Task: estimate the DFT-PBEsol result for tetragonal Fe2Na2OSe2 (I4/mmm) (remark: without LO-TO splitting).
Answer: highest Γ-point phonon frequency 460 1/cm

Q: What does PET-OMat-S (machine-learned potential) give for monoclinic PbMgS2 (C2/m)?
A: The Voigt–Reuss–Hill shear modulus is 33.14 GPa, the Hill Young's modulus EH is 83.44 GPa, the Poisson's ratio (Hill) is 0.259, the longitudinal wave velocity of the polycrystalline aggregate is 4.317 km s⁻¹, the vt (polycrystal) is 2.462 km s⁻¹ and the θD from the mean sound velocity is 288.8 K.

Task: estimate the DFT-r2SCAN result for the Sb_Te defect (site 4 of 4) in trigonal ordered Cd0.375Zn0.625S0.5Te0.5 (P3m1) (1 in every 12 substituted).
Answer: unit-cell parameter a 4.155 Å, lattice constant c 27.92 Å, average nearest-neighbor distance at the 4-coordinate dopant site 2.676 Å and relative change in mean atomic volume -0.344 %

Q: What does DFT-r2SCAN give for the Co_Rh defect in tetragonal InCu2Rh (P4/mmm) (1 in every 8 substituted)?
A: The unit-cell parameter a is 3.780 Å, the lattice constant c is 3.939 Å, the average nearest-neighbor distance at the 12-coordinate dopant site is 2.677 Å and the relative change in mean atomic volume is -0.817 %.

Q: What does PBEsol+DMFT give for a film with its surfaces parallel to the (110) planes of CoVAs (~8 Å thick, indexed on the ordered crystal's axes, outermost Co replaced by Ru)?
A: The maximum PM-phase persistent d-shell moment is 0.501 μB, the instantaneous d-shell moment (maximum over sites) is 1.907 μB and the effective mass enhancement is 1.374.

Task: estimate the rMS-RPBEl result for the O_N defect in orthorhombic FeN2 (Pnnm) (1 in every 16 substituted).
Answer: average DOS within approximately ±0.4 eV of the Fermi level 0.502 states/eV per atom

Q: What does MACE-MPA-0 (machine-learned potential) give for the tetragonal SnAuPd(110) surface (I4mm) (film thickness 7.5 Å)?
A: The surface energy is 0.5 J/m^2.

Task: estimate the HISS result for tetragonal AuPdSc2 (P4/mmm).
Answer: calculated band gap 0.0 eV

Task: estimate the rev-vdW-DF2 result for the tetragonal IrHf2Si2(100) surface (P4/mbm) (film thickness 12.4 Å) (remark: doubtful: it includes the strain energy of another functional's geometry).
Answer: surface energy 2.2 J/m^2

Task: estimate the DFT-PBEsol result for orthorhombic Bi2ZnCaBa (Cmc21).
Answer: frequency of the lowest Γ-point optical mode (negative values denote imaginary frequencies) 39.88 1/cm

Q: What does DFT-r2SCAN give for the monoclinic Nb2Ti5(001) surface (C2/c) (film thickness 5.4 Å) (remark: doubtful: the cells may differ in a second way, such as a distortion that only some of them made, so their differences needn't come from the stated change)?
A: The surface energy is 2.2 J/m^2.

Q: What does DFT-PBEsol give for rhombohedral HgNa2K2As2 (R-3m)?
A: The atomic volume is 33 Å³ per atom.

Task: estimate the MACE-MPA-0 (machine-learned potential) result for Ba2Sr3CaO6 (C2).
Answer: incompressibility 77 GPa

Q: What does DFT-PBEsol give for the In_Sn defect in orthorhombic SnZnMnO4 (Imma) (1 in every 4 substituted)?
A: The unit-cell parameter a is 5.945 Å, the cell parameter along the b axis is 6.257 Å, the lattice constant c is 8.901 Å, the average nearest-neighbor distance at the 6-coordinate dopant site is 2.172 Å and the relative change in mean atomic volume is -0.906 %.

Task: estimate the vdW-DF-C09 result for monoclinic ordered Cu2ZrTe2.5S0.5 (Cm) (remark: doubtful: it includes the strain energy of another functional's geometry).
Answer: formation energy referenced to the C2/m phases of Cu2ZrTe3 and Cu2ZrS3 1.748 meV atom⁻¹

Task: estimate the DFT-r2SCAN result for monoclinic HfCu2Tl2S4 (C2/m).
Answer: formation energy from the elements -0.9 eV per atom

Q: What does r²SCAN+rVV10 give for the Ni_Ge defect (site 1 of 2) in Ge-III (1 in every 48 substituted) (remark: doubtful)?
A: The substitution energy E_sub is 1.6 eV.

Q: What does DFT-r2SCAN give for the neutral Cu_Sn defect in tetragonal SnCuPd (I4/mmm) (30-atom supercell, referenced to the pure elements)?
A: The formation enthalpy is 1.2 eV.

Task: estimate the PET-OMat-S (machine-learned potential) result for the Se_Bi defect in hexagonal K4Na2AsBi (P-6m2) (1 in every 4 substituted).
Answer: substitution energy E_sub -1.5 eV

Q: What does DFT-HSE06 give for the MAX-phase AlHf2C(11-20) surface (film thickness 4.9 Å)?
A: The calculated band gap is 0.0 eV.

Q: What does DFT-HSE06 give for the (100) surface of InAl2P2As (I-4m2) (8.0 Å film)?
A: The calculated min. direct gap is 2.431 eV.

Task: estimate the DFT-PBEsol result for monoclinic Ag3Cu2Pd2 (Cm).
Answer: average DOS within approximately ±0.4 eV of the Fermi level 0.301 states/eV per atom and formation energy referenced to the C2/m phases of Pd2Ag5 and Pd2Cu5 50.33 meV atom⁻¹

Q: What does DFT-PBEsol give for the orthorhombic In2CuCa(010) surface (Cmcm) (film thickness 10.6 Å)?
A: The surface energy is 0.7 J/m^2.

Q: What does DFT-HSE06 give for the tetragonal InAu5Ca4(110) surface (P4/mmm) (film thickness 7.6 Å)?
A: The calculated band gap is 0.0 eV.